DFT results

| Formula | Case | Functional | Remark | Result |
|---|---|---|---|---|
| H2* → 2 H* on NH-precovered Ru(0001) (9.8 NH/nm²) | 1.02 nm² cell | harmonic transition-state theory on RPBE//rev-vdW-DF2 | the layer rearranges into a higher form than its reference, and a lower one may exist; getting through the layer probably has a higher barrier | log10 of the forward rate constant in s⁻¹ (200 °C) 7.1; log10 of the forward rate constant in s⁻¹ (300 °C) 7.8; log10 of the forward rate constant in s⁻¹ (400 °C) 8.2; log10 of the backward rate constant in s⁻¹ (300 °C, per site at unit coverages) 10.3; log10 of the reaction probability per collision from the gas (300 °C, if the layer doesn't block it) -5.8 |
| reaction Mo(N(CH3)2)4* → Mo(N(CH3)2)3* + N(CH3)2* on Mo(321) precovered with 5.4 Al per nm² | 1.67 nm² cell | harmonic transition-state theory on r²SCAN+rVV10//rev-vdW-DF2 | the same calculation in rev-vdW-DF2 missed its lab check on clean surfaces' barriers; may be too fast, as any rise to the separated fragments isn't counted | log10 of the forward rate constant in s⁻¹ (200 °C) 11.6; log10 of the forward rate constant in s⁻¹ (300 °C) 11.9; log10 of the forward rate constant in s⁻¹ (400 °C) 12.2; log10 of the reaction probability per collision from the gas (300 °C) 0.0 |